DFT-r2SCAN predicts that a (10-11) film of CoNi2Al2 (about 9 Å thick (on the ordered crystal's own axes), with Cu for the outermost Al) (remark: doubtful) has a workfunction of 4.45 eV. DFT-r2SCAN predicts that the (110) tetragonal AlMnSi surface in No. 107 (d_slab = 4.2 Å) has a γ_surf of 1.46 J/m². DFT-HSE06 gives a neutral In-on-Te antisite (site 1 of 3) in monoclinic ordered InTe0.375Se0.25S0.375 in No. 8 (supercell size: 48 atoms) a D(E) averaged from about 0.4 eV below to about 0.4 eV above E_F of 0.269 states/eV per atom. SevenNet-0 (machine-learned potential) gives Rb substituting for Ba (site 1 of 2) in 6H-BaRuO3 in P63/mmc (1 in 6) a ΔE_sub of 2.95 eV. DFT (LDA) gives monoclinic Mn2MgCl6 in No. 12 (remark: not the ground state; doubtful: it includes the strain energy of another functional's geometry) a heat of formation of -1.49 eV atom⁻¹. PET-OMat-S (machine-learned potential) predicts that Ca2Ag in P-62m (remark: without LO-TO splitting) has a maximum zone-center phonon frequency (no LO-TO splitting) of 194 cm^-1. DFT-HSE06 gives a (10-10) film of ZrNiAuAl (about 11 Å thick, with Pd for the outermost Au) a calculated energy gap of 0.00 eV. vdW-DF-C09 predicts that monoclinic AlGa4N2As3 in No. 8 has a calculated energy gap of 0.00 eV. DFT-r2SCAN gives an atomically thin sheet of CrLiBr4 an electron affinity χ of 5.39 eV. DFT-r2SCAN gives VNi5P in P4/mmm a D(E) averaged from about 0.4 eV below to about 0.4 eV above E_F of 0.695 states/eV per atom, a DOS spin polarization near E_F of 47.84 % and a maximum local spin moment of 1.265 Bohr magnetons. HSE12s gives a sheet of TaMoSe4 in Pm (1 layer) a D(E) averaged from about 0.2 eV below to about 0.2 eV above E_F of 0.385 states/eV per atom. HISS predicts that cubic Ga4W in No. 229 has a calculated energy gap between occupied and unoccupied states of 0.034 eV.